elemental silicon [Fd3̄m], O_Si at the extrinsic Frank partial, Burgers vector 1/3⟨111⟩, line along ⟨110⟩, fault plane (111), core structure: 5/7 ring, with every atom fourfold, one defect per 15.4 Å of line by HSE06 on r2SCAN geometries (remark: the same calculation in r2SCAN missed its lab check) → segregation energy to the dislocation with EF at VBM + 0.19 eV, sign chosen so that positive means attraction 2.27 eV, segregation energy to the dislocation with EF at VBM + 0.8 eV, sign chosen so that positive means attraction 2.27 eV
amorphous Si₂N₂O network, reaction Si-N + HCl → Si-Cl + H-N of one molecule with one Si-N bond, minimum over the sampled bonds of this type by PBE0-D3(BJ) on r2SCAN+rVV10 geometries (remark: the same calculation in r2SCAN+rVV10 missed its lab check on reaction energies; a learned potential made the glass) → E(product) − E(empty glass) − E(free molecule) -1.46 eV
ruthenium monoaluminide [Pm3̄m], vacancy-mediated migration of In, Ru-site species + V_Ru pair, chemical-potential range cut off by elemental precipitation or spontaneous vacancies, stability against other compounds not imposed by DFT-r2SCAN (remark: this method missed its lab check; an upper bound; diffusion in real samples may be far faster) → diffusion activation energy at the equilibrium vacancy concentration under Ru-rich conditions 3.92 eV, diffusion activation energy at the equilibrium vacancy concentration under Al-rich conditions 2.50 eV
the product complex of the gas-phase protolysis Sb(N(CH3)2)3 + HCOOH → Sb(N(CH3)2)2(HCOO) + HN(CH3)2, singlet by ωB97M-V//ωB97X-D3(BJ) (remark: not checked against measurements) → enthalpy relative to the separated reactants at 298 K -84.4 kJ/mol
SiH4 adsorbed on Ru(0001) precovered with 11.8 F per nm², 1.02 nm² cell by rev-vdW-DF2 (remark: this method missed its lab check on clean surfaces) → adsorption energy (negative values indicate binding) -1.10 eV
single Br atom interacting with a perfect free-standing monolayer of 1H-WSe₂ by HSE06-D3(BJ) on r2SCAN+rVV10 geometries (remark: r2SCAN+rVV10 missed the one such barrier measured; bonds of the sheet break open; new bonds form within the sheet; partly strain, at r2SCAN+rVV10's lattice constant) → energy at the translocation transition state referenced to the gas-phase atom 6.56 eV, relative energy at the transition state for passing through the sheet (reference ½ Br₂) 7.71 eV
monoclinic HfO2 [P21/c], Sc on Hf's site next to a vacancy of O, charge +2, spin 1/2, on the O site with 3 Hf at a mean 2.08 Å, about C1 symmetry by r2SCAN on HSE06 geometries → total spin population on the Hf atoms -0.03 electrons, total spin population on the O atoms 1.04 electrons, total spin population on the Sc atoms -0.01 electrons
Mo_Al near the a-Al₂O₃/monolayer MoS₂ interface, 2.3 Å from interface 1 in a-Al₂O₃, coordinated by 4 O by HSE06+D3(BJ) (remark: one site in one model) → total spin magnetization in charge state +2 1 μ_B, distance from the Mo atom to its nearest bonded neighbor, O, in the +2 charge state 1.738 Å, IAO atomic charge of Mo for the defect in charge state +2 1.83 e, largest atomic Hirshfeld spin population, on Mo, charge state +2 0.79 μ_B
amorphous form of In₂O₃, O atom (bonded to 4 In; 2.97 Å from the defect) at interstitial H (charge -1; as a hydroxyl; nearest metals In at 2.3 Å, In at 2.7 Å, In at 2.7 Å, In at 2.8 Å and In at 3.1 Å) by LAK on r2SCAN geometries (remark: such values missed their lab check; a learned potential made the glass; it may ionize in a larger cell; metals trap two of the electrons, and in HSE06 such forms are almost never as stable as charge +1; includes a lasting rearrangement of the glass) → ¹⁷O quadrupole coupling constant (C_Q) -1.27 MHz
dissociation of adsorbed AlH(CH₃)₂ into Al(CH₃)₂* and H* on the Al/Ni-terminated (110) surface of NiAl at a Cp precoverage of 2.4 nm⁻², periodic surface cell of 1.64 square nanometres by r2SCAN+rVV10//rev-vdW-DF2 (remark: the same calculation in rev-vdW-DF2 missed its lab check on clean surfaces' barriers; the layer rearranges into a higher form than its reference, and a lower one may exist; the search may have missed a lower arrangement of the layer; any barrier to entering the layer is left out) → ETS − E(gas-phase reactant) -1.94 eV
V_O containing one H in amorphous In_3Si_1Zn_2O_x, charge -1, H coordinated by 2 In (1.98 Å, 1.99 Å), nearest-neighbour O of H at 2.44 Å by DFT-r2SCAN (remark: a learned potential made the glass; this method's wavenumbers just missed their lab check) → highest hydrogen mode frequency, harmonic 1192 1/cm, net atomic charge of H from Bader analysis -0.46 e
gaseous Fe(NO)2, name: dinitrosyliron by B2GP-PLYP-D3(BJ)//ωB97X-D3(BJ) (remark: not checked against measurements) → vertical IE 8.07 eV, adiabatic electron affinity EA_ad 1.84 eV, vertical photodetachment energy of the anion 1.86 eV
Si–N bond cleavage by aqueous HF₂⁻ in the silicon nitride cluster model Si(NH₂)₃-NH₂, associative path, 1 extra explicit water, 1 M etchant by ωB97M-V/SMD//B3LYP-D4 (remark: this method missed its lab check; with so few waters the separated reactants lie too high, so the etchant seems too reactive) → relative electronic energy of the pre-reactive complex (separated reactants set to zero) -27.8 kJ/mol, Eel(TS1, Si-F formation) − Eel(separated reactants) -11.9 kJ/mol, ΔEel(separated reactants → intermediate adduct) -81.2 kJ/mol, electronic energy of the second saddle point (Si-N breaking) relative to the separated-reactant asymptote -51.2 kJ/mol, ΔE_elec of the product complex vs. separated reactants -108.5 kJ/mol
AlN(10-10), with one NH2 on each top Al and one H on each top N, Ga atom (bonded to 3 C, and to N of the surface) of intact adsorbed GaMe3, coverage 1.08 per nm² by r2SCAN ΔSCF on r2SCAN+rVV10 geometries (remark: not checked against measurements) → Ga 2p3/2 core-level shift (CLS) from gallium coordinated to 3 C in an isolated GaMe3 molecule -2.93 eV, initial-state term of the Ga 2p3/2 BE shift, ref. Ga bonded to 3 C in gaseous GaMe3 -1.65 eV, screening part of the Ga 2p3/2 shift with respect to Ga bonded to 3 C in gaseous trimethylgallium -1.28 eV
β polymorph of Ga₂O₃ (C2/m) with 6.3×10²⁰ boron atoms per cm³ in place of 1.67% of its gallium atoms, neutral dopant in a periodic supercell, site coordinated by 4 O, undoped r2SCAN lattice parameters, Cs site symmetry, without SOC by DFT-r2SCAN (remark: not checked against measurements; another form is close in energy, and other methods may prefer it) → calculated center of gravity of the in-gap impurity band relative to the valence-band maximum 0.13 eV, calculated onset of the in-gap impurity band (VBM set to zero) 0.11 eV, calculated in-gap impurity band maximum above the valence band edge 0.14 eV, electron occupancy of the impurity band in the bandgap 100 %, proportion of the impurity-induced gap states residing on boron 0.0 %, projection of the in-gap impurity band onto the atoms adjacent to B 52 %
α-aluminium oxide [R3̄c], (Va_O + Ca_Al) complex, net charge -1 e by DFT-r2SCAN (remark: the vacancy's electrons may be shared out unevenly) → q_Bader(Al) for one atom 2.3 Å from the defect center (lower of 2 distinct values at this distance) 1.38 e, Bader charge on a single Al atom at 2.3 Å from the defect centre, the higher of 2 distinct values there 2.42 e, Bader charge of one O atom 2.4 Å from the defect center -1.64 e, mean Bader charge on 3 O atoms at 2.5 Å from the defect centre -1.63 e, Bader charge of one Al atom 2.5 Å from the defect center 2.33 e, mean Bader charge on 2 O atoms at 2.7 Å from the defect centre -1.69 e
hexagonal lanthanum(III) oxide [P3̄m1], (Hᵢ + Zr_La) complex, charge 0, C1 but nearly Cs symmetry, local vibrational mode: the 5th highest of 5, mostly of atoms other than the defect's H by DFT-r2SCAN (remark: the structure may be metastable in r2SCAN; may lie within the host's longitudinal optical band) → mode kinetic energy fraction on O at 2.58 Å from the defect's H 0.10, normalized kinetic energy distribution (KED) weight of the O atom contributing most to the mode out of 3 nearby 0.09, mode kinetic energy fraction on O at 2.55 Å from the defect's H 0.09, mode kinetic energy fraction on O at 2.57 Å from the defect's H 0.09, mode kinetic energy fraction on O at 2.54 Å from the defect's H 0.07, mode kinetic energy fraction on O at 2.63 Å from the defect's H 0.06
Ge(100)-(2×1):H with one H on each dimer atom, etch step (*Ge)2(*GeH)GeF + F(g) → (*Ge)(*GeH)GeF2 + *Ge• (F• breaking the Ge-Ge back bond), in-plane supercell area: 1.28 nm2 by rev-vdW-DF2//r2SCAN+rVV10 (remark: not checked against measurements; its electronic state is in doubt) → ΔE (separated reactants → product, best site) -3.47 eV
(101) surface of α-cristobalite SiO₂ with 4.9 Q³ silanols/nm², band of the O-H stretch of hydrogen-bonded OH bonded to Si (one mode per cell) at the reacting site after the step O-H* + HfCl4 → O-HfCl3* + HCl, slab model with a cell area of 1.6 nm² by rev-vdW-DF2 (remark: not checked against measurements; the product may have lower forms) → IR intensity per cell with the field normal to the surface 120 km/mol
surface reaction Rh(CH₂CHCH₂)₃_ads → Rh(CH₂CHCH₂)₂(CH₂CHCH)_ads + H_ads on Rh(111) with 7.6 × 10¹⁴ cm⁻² of preadsorbed CO, periodic surface cell of 1.57 square nanometres by rev-vdW-DF2 (remark: this method missed its lab check on clean surfaces' barriers; an adsorbed state may be short-lived) → reaction barrier measured from the adsorbed reactant 0.50 eV
the reaction H2* + Cl* → HCl* + H* on Si-terminated NiSi2(111) precovered with 9.5 Cl per nm², 1.15 nm² cell by harmonic transition-state theory on optB88-vdW//rev-vdW-DF2 (remark: the same calculation in rev-vdW-DF2 missed its lab check on clean surfaces' barriers; the surface itself rearranges; the barrier may be too high, as the path starts above the reactants' lowest state; the layer rearranges into a higher form than its reference, and a lower one may exist; DFT didn't follow the whole path) → log10 of the site-normalized forward rate constant in s⁻¹ at unit coverages, 200 °C -10.9, log10 of the site-normalized forward rate constant in s⁻¹ at unit coverages, 300 °C -7.3, log10 of the site-normalized forward rate constant in s⁻¹ at unit coverages, 400 °C -4.7, common logarithm of the rate constant of the back reaction in s⁻¹ per site, at 300 °C and unit coverages -5.7
a free-standing (0001) film of 7 cation layers cut from wurtzite (P63mc) GaN, 2×2 cell, with 3 × (OH⁻ added on the positive face and H⁺ added on the negative face), doped with 1 Al for Ga per 35 Å² cell, dopants in the outermost cation layer at the polarization's positive face by one-shot HSE06 on r2SCAN+rVV10 orbitals and geometries (remark: not checked against measurements) → solution energy (taking up wurtzite AlN and giving off wurtzite GaN) -0.478 eV per Al
bare InP(110), etch step *PH2 + *PH → *P + PH3(g) (PH3 forming from PH2 and a neighbouring PH; once the site has reacted with 3 HF), 1.47 nm² cell by HSE06-D3(BJ)//r2SCAN+rVV10 (remark: not checked against measurements; a better way to the gas may need less; the reference surface relaxed to a lower form) → desorption energy (E_des) of the gas-phase product 1.35 eV
missing oxygen atom near the interface of o-Hf₀.₅Zr₀.₅O₂(100) on a-Al₂O₃, 1.9 Å from interface 2 in a-Al₂O₃, coordinated by 3 Al by DFT-HSE06 (remark: one site in one model; not converged with the cell's size; a lower structure may be missing; this method missed its lab check) → effective correlation energy U (negative for negative-U behavior), charge state +1 -1.66 eV